[DFT (PBEsol)] CuZrWO6 (P42nm): energy of formation = -2.21 eV per atom
[MACE-MPA-0 (machine-learned potential)] PdPtI4 (Pc): energy of formation = -0.37 eV per atom
[DFT (PBE)] As2CsF12Tl (P-1, #2): energy of formation = -2.29 eV per atom
[WC] CdLa2O6Si (P4/mmm, #123) (remark: doubtful: it includes the strain energy of another functional's geometry): energy of formation = -2.57 eV per atom
[DFT (PBEsol)] Ag3Ni3Sn2 (Pmm2, #25): energy of formation = 0.02 eV per atom
[DFT (PBEsol)] Al2NbRu (I-4m2, #119): energy of formation = -0.35 eV per atom
[SCAN] AgAlPtRh (Pmmm, #47) (remark: doubtful: it includes the strain energy of another functional's geometry): energy of formation = -0.47 eV per atom
[DFT (PBE)] B3CVY (Pbam, #55): energy of formation = -0.56 eV per atom
[r2SCAN meta-GGA] GaGeIn7Se7 (P3m1, #156) (remark: doubtful: it includes the strain energy of another functional's geometry): energy of formation = -0.50 eV per atom
[MACE-MPA-0+D3(BJ) (machine-learned potential)] Al2LaO6Y (P-3m1, #164): energy of formation = -3.36 eV per atom
[r2SCAN+rVV10] PtTa4C4Sn (P3m1) (remark: doubtful: it includes the strain energy of another functional's geometry): energy of formation = 0.02 eV per atom
[DFT (PBEsol)] L21 Ag2InTm: energy of formation = -0.34 eV per atom
[r2SCAN+rVV10] stannous iodide (Pnma, #62): energy of formation = -0.77 eV per atom [measured: SnI2 (C2/m): formation enthalpy -143.5 kJ/mol (298 K)]
[DFT (PBEsol)] MoN2V (P3m1, #156), P3m1 ordered phase, 19% dissimilar pairs: energy of formation = -1.00 eV per atom
[DFT-LDA] TaNbC2 (P4/mmm): energy of formation = -0.68 eV per atom
[MACE-MPA-0+D3(BJ) (machine-learned potential)] zinc monoxide: energy of formation = -1.57 eV per atom [measured: formation enthalpy -348 kJ/mol (hexagonal, 293 K)]
[DFT (PBE)] C4SiZr3 (P-43m, #215): energy of formation = -0.10 eV per atom
[WC] OsSeTe (Pmn21, #31): energy of formation = -0.15 eV per atom
[DFT (PBEsol)] cubic lanthanum aluminium oxide (Pm-3m, #221): energy of formation = -3.35 eV per atom [measured: La2Al2O6 (R-3c): formation enthalpy -3588 kJ/mol (298 K)]
[DFT (PBEsol)] AlGa2In2P5 (R3m, #160): energy of formation = -0.33 eV per atom
[r2SCAN meta-GGA] CaO2STi (P4/mmm, #123) (remark: doubtful: it includes the strain energy of another functional's geometry): energy of formation = -2.72 eV per atom
[DFT-LDA] GeS2Sb2Te2 (R3m, #160): energy of formation = -0.07 eV per atom
[MACE-MPA-0 (machine-learned potential)] As2Cd4Se (P-6m2, #187): energy of formation = -0.18 eV per atom
[PET-OMat-S (machine-learned potential)] NiSi3Y2 (P-6m2, #187): energy of formation = -0.71 eV per atom